First-principles data

| Crystal | Symmetry | System | Functional | Remark | Result |
|---|---|---|---|---|---|
| Ti5Si3 | P63/mcm | Au on Si's site | optB86b-vdW on r2SCAN geometries | not checked against measurements | solution energy of Au relative to bulk Au and bulk Si 1.54 eV |
| phosphorus-doped oxide (PSG) with 1 P per 8 Si (Si$_{32}$P$_{4}$O$_{74}$ cell) | - | one Xe atom, lowest-energy site in one cell, centered 2.72 Å from the nearest atom of the pristine glass, shortest contact Xe–O 2.98 Å | r2SCAN on r2SCAN+rVV10 geometries | not checked against measurements; the glass is a bond-switching model | solution energy E$_{sol}$ (gas-phase reference, negative = bound) 0.69 eV |
| hydrogenated amorphous silicon carbide (SiC:H) with 42% H (modelled as Si40C44H60) | - | one Ar atom, at one cell's lowest site, centred 2.46 Å from the nearest atom of the undisturbed glass, closest contact Ar to H 2.56 Å | PBE0-D3(BJ) on r2SCAN+rVV10 geometries | not checked against measurements; the glass is a bond-switching model | solution energy E$_{sol}$ (gas-phase reference, negative = bound) -0.11 eV |
| Ta$_{2}$AlC | No. 194 | interstitial ruthenium atom | PBEsol on r2SCAN geometries | not checked against measurements | Ru defect formation energy (reference: elemental bulk Ru) 1.48 eV |
| TiSi$_{2}$ | No. 70 | phosphorus trapped by the titanium vacancy, P neighbors: 7 Si + 4 Ti, one Si relocated (Si site → Ti site), incl. vacancy formation energy, μ(P) from PH$_{3}$ (reactant) and H$_{2}$ (product), μ(Ti) from elemental Ti | DFT (r2SCAN) | not checked against measurements | energy of solution ΔE$_{sol}$ (ZPE not included) 4.27 eV; E$_{sol}$ (with ZPE) 4.08 eV |
| hydrogen-containing amorphous carbon (36 at.% H, cell formula C$_{96}$H$_{54}$) | - | one H2 molecule, site of lowest insertion energy in one supercell, nearest atom of the unperturbed glass 2.8 Å from its center, tightest contact H–H 2.56 Å | PBE0-D3(BJ) on r2SCAN+rVV10 geometries | not checked against measurements; the glass is a bond-switching model | solution energy E$_{sol}$ (gas-phase reference, negative = bound) -0.14 eV |
| amorphous ZrO2 | - | one H2 molecule, at one cell's lowest site, centred 2.39 Å from the nearest atom of the undisturbed glass, closest contact H to O 2.18 Å | r2SCAN+rVV10 | not checked against measurements; a learned potential made the glass; for the intact gas, which may also react with the glass | solution energy E$_{sol}$ (gas-phase reference, negative = bound) 0.03 eV; ZPE correction to the solution energy 0.14 eV |
| V | No. 229 | C bound to a monovacancy, C coordinated by 6 V, vacancy formation energy included, C from CH$_{4}$ releasing H$_{2}$ | RPBE on rescaled r2SCAN geometries | not checked against measurements; run without spin, though r2SCAN would give the crystal moments | energy of solution ΔE$_{sol}$ (ZPE not included) 2.47 eV; energy of dissolution (r2SCAN ZPVE included) 1.94 eV |
| methyl-terminated OSG (SiCOH) with Me/Si ≈ 0.67 (Si$_{27}$C$_{18}$O$_{45}$H$_{54}$ cell) | - | one NH3 molecule, site of lowest insertion energy in one supercell, nearest atom of the unperturbed glass 2.44 Å from its center, tightest contact H–H 2.39 Å | r2SCAN+rVV10 | not checked against measurements; the glass is a bond-switching model | solution energy E$_{sol}$ (gas-phase reference, negative = bound) -0.36 eV; ZPE correction to the solution energy 0.06 eV |
| MoN | No. 62 | substitutional nickel on the molybdenum site | PBEsol on r2SCAN geometries | not checked against measurements; the perfect host can distort, which makes this less sure | solution energy of Ni relative to bulk Ni and bulk Mo 1.90 eV |
| MoSi$_{2}$ | No. 139 | substitutional sodium on the silicon site, chemical potentials bounded by the elemental phases or spontaneous vacancy formation, competing compounds not considered | RPBE on r2SCAN geometries | not checked against measurements; may not be converged with the cell's size | dissolution energy of Na from bulk Na (Mo-rich) 2.71 eV; dissolution energy of Na from bulk Na (Si-rich) 3.40 eV |
| CuAl$_{2}$ | No. 140 | substitutional molybdenum on the copper site, chemical potentials bounded by the elemental phases or spontaneous vacancy formation, competing compounds not considered | optB86b-vdW on r2SCAN geometries | not checked against measurements | dissolution energy of Mo from bulk Mo (Cu-rich) 1.18 eV; dissolution energy of Mo from bulk Mo (Al-rich) 0.70 eV |
| TiAlN$_{2}$ | No. 141 | substitutional manganese on the aluminum site, chemically ordered alloy | RPBE on r2SCAN geometries | not checked against measurements | solution energy of Mn relative to bulk Mn and bulk Al 1.51 eV |
| vitreous SiO$_{2}$ | - | one HF molecule, lowest-energy site in one cell, centered 2.63 Å from the nearest atom of the pristine glass, shortest contact H–O 1.73 Å | PBE0-D3(BJ) on r2SCAN+rVV10 geometries | not checked against measurements; a learned potential made the glass | solution energy E$_{sol}$ (gas-phase reference, negative = bound) -0.39 eV |
| added Mg atom in a-Ta$_{50}$Si$_{20}$N$_{30}$ | - | atom relaxed after insertion at the largest voids, unweighted mean over sites | DFT (r2SCAN) | not checked against measurements; a learned potential made the glass | solution energy with respect to elemental bulk Mg 0.80 eV |
| NiAl | Pm-3m | B trapped at a vacancy of Ni, B next to 8 Al and 6 Ni, including the vacancy's formation, B taken from α-rhombohedral B, removed Ni referred to the pure element | RPBE on rescaled r2SCAN geometries | not checked against measurements | energy of solution ΔE$_{sol}$ (ZPE not included) 2.65 eV |
| an extra Al atom in amorphous SiOₓ with x = 1.5 | - | charge +2, Fermi level at mid-gap, mean over cells' lowest sites | DD-PBE0 on r2SCAN geometries | not checked against measurements; the glass is a bond-switching model; charge or spin leaves the guest in some cells | solution energy with a gas-phase Al atom as reference 0.30 eV |
| Cu | No. 225 | interstitial fluorine atom, preferred site, F with 6 Cu nearest neighbors, HF as F source and H$_{2}$ as by-product | DFT (r2SCAN) | not checked against measurements | energy of solution ΔE$_{sol}$ (ZPE not included) 3.01 eV; E$_{sol}$ (with ZPE) 2.95 eV |
| added Al atom in a-GeO$_{2}$ | - | q = +1, midgap Fermi level, mean over the most stable site in each supercell | r2SCAN+rVV10 on r2SCAN geometries | not checked against measurements; a learned potential made the glass | solution energy with respect to elemental bulk Al -4.42 eV; solution energy with a gas-phase Al atom as reference -8.16 eV |
| amorphous Si4O5N2 | - | one Ne atom, at one cell's lowest site, centred 2.74 Å from the nearest atom of the undisturbed glass, closest contact Ne to O 2.77 Å | rev-vdW-DF2 on r2SCAN+rVV10 geometries | not checked against measurements; a learned potential made the glass | solution energy E$_{sol}$ (gas-phase reference, negative = bound) -0.07 eV |
| Al3Sc | Pm-3m | Na on Al's site | RPBE on r2SCAN geometries | not checked against measurements | solution energy of Na relative to bulk Na and bulk Al 1.70 eV |
| Ti$_{2}$CN | No. 141 | substitutional aluminum on the nitrogen site, chemically ordered alloy | optB86b-vdW on r2SCAN geometries | not checked against measurements | dissolution energy of Al with bulk Al and N$_{2}$ as reference states 7.73 eV |
| Ag | Fm-3m | O trapped at a vacancy, O next to 4 Ag, including the vacancy's formation, O taken from O2 gas | PBEsol on rescaled r2SCAN geometries | not checked against measurements | energy of solution ΔE$_{sol}$ (ZPE not included) 0.56 eV; energy of dissolution (r2SCAN ZPVE included) 0.55 eV |
| Nb$_{2}$N | No. 162 | substitutional copper on the nitrogen site, energetically preferred inequivalent site, rich-limit μ set by the bulk elements or by vacancies forming spontaneously, secondary compounds excluded | RPBE on r2SCAN geometries | not checked against measurements | dissolution energy of Cu from bulk Cu (Nb-rich) 3.04 eV; dissolution energy of Cu from bulk Cu (N-rich) 5.47 eV |